DFT results

hydroxylated monoclinic HfO₂ (1̄11) with terminal and bridging OH densities of 2.3 and 2.3 nm⁻² respectively, reaction O-H* + GeF4 → O-GeF3* + HF (first ligand exchange), calculated in a cell of 1.31 square nanometers | r²SCAN+rVV10 | top of the slab's occupied states referenced to vacuum after the step once any gaseous product has left: -7.61 eV | vacuum-referenced LUMO level of the slab after the step and desorption of any gaseous product: -2.81 eV | outward dipole moment change Δμ per cell after the reaction step, relative to the surface before it, excluding any gas-phase product: -0.42 e Å
bare a-Al₂O₃, etch step *AlBr + HBr(g) → *AlBr-Br + H (on 1 Br) (HBr splitting its H-Br bond; once the site has reacted with 1 HBr), one Al whose initial neighbour distances are O 1.71, O 1.79, O 1.82, Br 2.27 Å, in a 1.11 nm² cell | r²SCAN+rVV10 (remark: one patch of a glass that a learned potential made) | E_HOMO − E_vac of the slab before reaction: -7.17 eV | lowest unoccupied orbital energy of the initial slab on the absolute vacuum scale: -3.13 eV | μ_⊥(TS) − μ_⊥(initial surface) per cell, positive toward the vacuum: 0.07 e Å
β-Si₃N₄(0001) slab with 6.0 NH₂ and 6.0 NH surface sites per nm², reaction N-H* + Ga(NMe2)3 → N-Ga(NMe2)2* + HNMe2 (first ligand exchange), calculated in a cell of 1.50 square nanometers | r²SCAN+rVV10 | E_HOMO − E_vac of the slab before the reaction step: -4.24 eV | position of the initial slab's lowest empty electronic state relative to E_vac: -0.55 eV | change in the slab's outward dipole per supercell on going from the initial surface to the saddle point: -0.23 e Å
SiO₂(0001) (α-quartz, 9.7 geminal SiOH/nm²), etch step (*O)2SiCl2 + HCl(g) + H2O(g) → (*O)SiCl3 + *OH + H2O(g) (HCl breaking the Si-O back bond, with H2O as the proton's relay), computational cell spanning 1.44 nm² in the surface plane | r²SCAN+rVV10 | E_HOMO − E_vac of the slab before reaction: -8.15 eV | lowest unoccupied orbital energy of the initial slab on the absolute vacuum scale: -1.89 eV | top of the slab's occupied states relative to vacuum at the end of the step, with any evolved gas removed: -8.04 eV | vacuum-referenced energy of the slab's lowest unoccupied state after reaction and desorption of any volatile product: -1.72 eV
(0001)-oriented 4H-SiC in which every outermost silicon atom carries one hydrogen atom, etch step (*C)SiH3 + H(g) → *C• + SiH4(g) (H• breaking the last Si-C back bond, from the Si side; once the site has reacted with 2 H2), computational cell spanning 0.98 nm² in the surface plane | r²SCAN+rVV10 (remark: may include the relief of strain in an etched pit; on the hexagonally stacked one of this polytype's two terraces) | top of the slab's occupied states relative to vacuum at the end of the step, with any evolved gas removed: -6.01 eV | vacuum-referenced energy of the slab's lowest unoccupied state after reaction and desorption of any volatile product: -4.56 eV | change in outward dipole moment per cell after the reaction step and removal of any gaseous product, relative to the surface before the step: 0.00 e Å
adsorbate-free rutile GeO₂(110), etch step CHF3(g) → CHF2 (on 1 O) + F (on 1 Ge) (CHF3 breaking its C-F bond), computational cell spanning 1.07 nm² in the surface plane | r²SCAN+rVV10 (remark: sensitive to the slab's thickness) | E_HOMO − E_vac of the slab before reaction: -8.28 eV | lowest unoccupied orbital energy of the initial slab on the absolute vacuum scale: -6.02 eV | μ_⊥(TS) − μ_⊥(initial surface) per cell, positive toward the vacuum: 0.70 e Å
Si(110):H (1 H per top Si), etch step (*Si)SiF3 + F2(g) → *SiF + SiF4(g) (F2 breaking the last Si-Si back bond; once the site has reacted with 2 HF), computational cell spanning 1.25 nm² in the surface plane | r²SCAN+rVV10 (remark: its k-points omit Γ, so the gap may be too wide) | E_HOMO − E_vac of the slab before reaction: -5.54 eV | lowest unoccupied orbital energy of the initial slab on the absolute vacuum scale: -3.48 eV
otherwise H-terminated C(110) diamond surface, reaction NH2* → NH* + H* (decomposition of an adsorbed fragment; the group's H moves to a surface C atom that is bonded to its site) at two bonded surface atoms (C-NH2 and bare C), calculated in a cell of 1.07 square nanometers | r²SCAN+rVV10 (remark: its k-points omit Γ, so the gap may be too wide) | E_HOMO − E_vac of the slab before the reaction step: -3.64 eV | position of the initial slab's lowest empty electronic state relative to E_vac: -1.43 eV
uncovered GaN (101̄0) crystal face, etch step *Ga + *NH2 + HBr(g) → *Ga-Br + NH3(g) (HBr turning NH2 into NH3; once the site has reacted with 2 HBr), computational cell spanning 0.99 nm² in the surface plane | r²SCAN+rVV10 | E_HOMO − E_vac of the slab before reaction: -6.61 eV | lowest unoccupied orbital energy of the initial slab on the absolute vacuum scale: -4.57 eV | top of the slab's occupied states relative to vacuum at the end of the step, with any evolved gas removed: -6.52 eV | vacuum-referenced energy of the slab's lowest unoccupied state after reaction and desorption of any volatile product: -4.63 eV
clean bixbyite Y₂O₃(111) surface, etch step Br2(g) → Br (on 1 O) + Br (on 3 Y) (Br2 breaking its Br-Br bond), computational cell spanning 1.94 nm² in the surface plane | r²SCAN+rVV10 | E_HOMO − E_vac of the slab before reaction: -5.72 eV | lowest unoccupied orbital energy of the initial slab on the absolute vacuum scale: -2.22 eV | μ_⊥(products adsorbed) − μ_⊥(initial surface) per cell, positive toward the vacuum: -0.26 e Å
amorphous Si₂N₂O surface bearing 1.7 NH₂ groups, 3.4 OH groups and 3.4 NH groups per square nanometer, etch step (*NH)2(*O)Si(OH) + H2O(g) + H2O(g) → (*NH)2Si(OH)2 + *OH + H2O(g) (H2O breaking the Si-O back bond, with a second H2O as the proton's relay), at the Si atom initially bonded to two O (1.62, 1.66 Å) and two N (1.70, 1.73 Å), 1.66 Å bond cleaved, 1.18 nm² surface cell | r²SCAN+rVV10 (remark: its edge-sharing tetrahedra may be unusually reactive; one patch of a glass that a learned potential made; one site of one small amorphous model; the surface is metastable, as it has a lower form) | top of the slab's occupied states relative to vacuum at the end of the step, with any evolved gas removed: -5.93 eV | vacuum-referenced energy of the slab's lowest unoccupied state after reaction and desorption of any volatile product: -1.54 eV | change in outward dipole moment per cell after the reaction step and removal of any gaseous product, relative to the surface before the step: -0.21 e Å
Ge(111):H (1 H per top Ge), etch step (*Ge)3GeH + NF2(g) → (*Ge)3Ge• + NHF2(g) (NF2• taking H), computational cell spanning 1.25 nm² in the surface plane | r²SCAN+rVV10 (remark: its k-points omit Γ, so the gap may be too wide) | E_HOMO − E_vac of the slab before reaction: -4.69 eV | lowest unoccupied orbital energy of the initial slab on the absolute vacuum scale: -3.21 eV | top of the slab's occupied states relative to vacuum at the end of the step, with any evolved gas removed: -4.71 eV
AlN(101̄0) with each surface Al terminated by one F and each surface N by one H, etch step *Al + *NH + HF(g) + H2O(g) → *Al-F + *NH-H + H2O(g) (HF splitting its H-F bond over Al and NH, with H2O as the proton's relay), computational cell spanning 0.93 nm² in the surface plane | r²SCAN+rVV10 | E_HOMO − E_vac of the slab before reaction: -8.55 eV | lowest unoccupied orbital energy of the initial slab on the absolute vacuum scale: -3.28 eV